| compound | symmetry | case | theory | result |
|---|---|---|---|---|
| ZnCd2Se3 | P31m, #157 | Se-site Te (next to 3 Cd and 1 Zn), 1 in 18 | DFT (r2SCAN) | lattice constant a 7.329 Å; lattice constant c 6.967 Å; mean distance from the doped site to its 4 nearest neighbours 2.726 Å; change in volume per atom 1.234 % |
| Y4ScS4 | I4/m | In substituting for Sc, 1 in 4 | r²SCAN+SOC | substitution energy 2.1 eV |
| MoTiW2Te8 | P1, #1 | - | rev-vdW-DF2 | density of states within about 0.4 eV of the Fermi level 0.465 states/eV per atom |
| Al4AuPt | P4/mmm, #123 | neutral Au vacancy, 24-atom cell | SCAN | density of states within about 0.4 eV of the Fermi level 0.381 states/eV per atom |